Computed values

[r2SCAN+D3(BJ)-ATM] Y2S2Se (Immm), P substituting for S, 1 in 14: total magnetic moment per cell = 1 Bohr magnetons, maximum local spin moment = 0.530 Bohr magnetons
[r2SCAN+rVV10] Cs₂F₄O₂Te (C2/m, no. 12), neutral Va_Cs center, supercell of 36 atoms: total magnetic moment per cell = 1 Bohr magnetons, maximum local spin moment = 0.207 Bohr magnetons
[r2SCAN+D3(BJ)] CuO₃Si (Pmma, no. 51), Ca_Cu center, 1 out of 8 (remark: not the ground state): total magnetic moment per cell = 7 Bohr magnetons, maximum local spin moment = 0.728 Bohr magnetons
[DFT (PBEsol)] O₁₁SrTa₂V₂ (Cm, no. 8), Re_Ta center (site 2 of 2), 1 out of 4 (remark: doubtful: the moment doesn't fit the electron count, so bands are partly filled on this k-mesh): total magnetic moment per cell = 1.5 Bohr magnetons, maximum local spin moment = 0.548 Bohr magnetons
[r2SCAN meta-GGA] In2Ga2As3Sb (Pmm2), neutral Sb-on-Ga antisite (next to 2 As and 2 Sb), 32-atom cell: total magnetic moment per cell = 0.000 Bohr magnetons, maximum local spin moment = 0.000 Bohr magnetons
[mBJ] ordered Mg₀.₂₅Cd₀.₇₅Te (Pm, no. 6), In_Cd center (site 3 of 3), 1 out of 12 (remark: doubtful: the moment doesn't fit the electron count, so bands are partly filled on this k-mesh): total magnetic moment per cell = 0.750 Bohr magnetons, maximum local spin moment = 0.213 Bohr magnetons
[rVV10] In₇Se₈V (Pm, no. 6), middle pair (remark: doubtful: it relaxed to a cell whose proportions differ from the given one's by over 8%): total magnetic moment per cell = 3.778 Bohr magnetons, maximum local spin moment = 1.788 Bohr magnetons, pair interaction energy (negative = attractive) = 0.048 eV
[r2SCAN+D3(BJ)] pseudowollastonite-type O₃SiSr, Br_O center (site 4 of 5), 1 out of 18: total magnetic moment per cell = 1 Bohr magnetons, maximum local spin moment = 0.125 Bohr magnetons